Within r2SCAN meta-GGA, Fe3 Si5 (P-4n2) is found to have a ρ of 5.49 g/cc, a cohesive energy of 4.80 eV atom⁻¹ and a N(EF) of 0.272 per eV per atom.
Within r2SCAN meta-GGA, Be1 O1 (Pbca) is found to have a ρ of 2.92 g/cc and a cohesive energy of 6.27 eV atom⁻¹. In the lab, Be1 O1 (P63mc) shows a density of 3.01 g/cm³ (theoretical density) and a cohesive energy of 1175 kJ/mol (atomization energy of the solid, per formula unit).
Ga3TiO6 (Cm) was studied in r2SCAN+U, where its ρ equals 5.52 g/cc and its formation energy ΔEcp relative to the most competing phases equals 100 meV/atom.
O6 Si1 Sr2 Ti1 (I41/amd) was studied in r2SCAN meta-GGA, where its ρ equals 5.32 g/cc, its formation energy ΔEcp relative to the most competing phases equals 127 meV/atom and its cohesive energy equals 6.22 eV atom⁻¹.